Crystal & Space group & System & Method & Remark & Result \\
\hline
Sr2CaAg2Al7 & C2/m & - & HSE06 & - & density of states N(E) averaged over approximately EF ± 0.4 eV 0.342 states/eV per atom \\
Zr4IrGa & P4/mcc & - & HISS & - & density of states N(E) averaged over approximately EF ± 0.4 eV 0.929 states/eV per atom \\
Ti2Sn3S6Se4 & C2/m & - & LDA & - & density of states N(E) averaged over approximately EF ± 0.4 eV 0.285 states/eV per atom \\
cubic Laves phase ZrCo2 & - & point defect Va(Co) (q = 0), cell size N_atoms = 24 & v2-sregTM & - & density of states N(E) averaged over approximately EF ± 0.4 eV 1.283 states/eV per atom \\
PdBiSe & P213 & - & v2-sregTM & - & density of states N(E) averaged over approximately EF ± 0.4 eV 0.414 states/eV per atom \\
Zr2Se & P63/mmc & point defect Cl(Se), substituted fraction x = 1/8 & GFN1-xTB (tight binding) & doubtful: it relaxed to a cell whose proportions differ from the given one's by over 8% & density of states N(E) averaged over approximately EF ± 0.4 eV 4.343 states/eV per atom \\
LiCa2RuO6 & P21/c & point defect Ru(Li) (q = 0), cell size N_atoms = 40 & PBEsol & doubtful & density of states N(E) averaged over approximately EF ± 0.4 eV 0.413 states/eV per atom; spin polarization around the Fermi energy 50.60 %; total spin magnetic moment of the cell 4.992 μ_B; maximum site-projected spin moment 1.218 μ_B \\
Zr3O & P6322 & Sc substituting for Zr, 1 in 18 & BEEF-vdW & - & density of states N(E) averaged over approximately EF ± 0.4 eV 0.721 states/eV per atom \\
YAu2Ga2 & I4/mmm & - & r2SCAN+D3(BJ)+SOC & - & density of states N(E) averaged over approximately EF ± 0.4 eV 0.435 states/eV per atom \\
TiCrN2 & P-3m1 & - & HSE06 & not the ground state & density of states N(E) averaged over approximately EF ± 0.4 eV 0.184 states/eV per atom; spin polarization around the Fermi energy -19.87 %; maximum site-projected spin moment 2.662 μ_B \\
MgHfPd2 & P63/mmc & point defect Hf(Mg) (q = 0), cell size N_atoms = 32 & LAK & - & density of states N(E) averaged over approximately EF ± 0.4 eV 0.567 states/eV per atom \\
Mg5Pd & P31m & - & HSE06 & - & density of states N(E) averaged over approximately EF ± 0.4 eV 0.330 states/eV per atom \\
TiNb2 & I4/mmm & point defect Zr(Ti), substituted fraction x = 1/9 & BEEF-vdW & - & density of states N(E) averaged over approximately EF ± 0.4 eV 1.619 states/eV per atom \\
TaWSi4 & C2/m & point defect B(i) (q = 0), cell size N_atoms = 36 & LDA & - & density of states N(E) averaged over approximately EF ± 0.4 eV 0.212 states/eV per atom \\
Y8AsP3Te4 & R-3m & - & r2SCAN & - & density of states N(E) averaged over approximately EF ± 0.4 eV 0.347 states/eV per atom \\
Sc4SSe5 & C2/m & - & HSEsol & - & density of states N(E) averaged over approximately EF ± 0.4 eV 0.032 states/eV per atom \\